nickel(II) stannate (NiSnO3) (space group R-3) by PBEsol+U -> calculated band gap 1.77 eV
ordered ZnSe0.5Te0.5 (space group P-6m2), constrained to the Mn2SeTe lattice by rSCAN -> calculated band gap 0.00 eV; vs experiment: unstrained ZnSe0.5Te0.5 (alloy, F-43m): band gap 2.12 eV
ZrSiC2 (space group Cm), -3% uniaxial strain along [001], other dimensions held by HSE06@PBE -> calculated band gap 0.61 eV
ScGaAl2O6 (space group Cm) by DFT (r2SCAN) -> calculated band gap 4.64 eV